Calculated properties

formula & case & functional & remark & Rh 3d5/2 core-level binding energy relative to E$_F$ (calibrated against one experimental peak) [eV] & Rh 3d5/2 relative binding energy (substrate line set to zero) [eV] \\
\hline
bare (111)-oriented rhodium surface & surface Rh atom (bonded to 9 Rh, and to F of the adsorbate; level with the adsorbate-free surface's top heavy atom; one of 2 alike) beside intact adsorbed SF4, adsorbed at an areal density of 1.01/nm² & PBEsol ΔSCF on r²SCAN+rVV10 geometries & its lab check passed, but had no case like this & 306.91 & -0.31 \\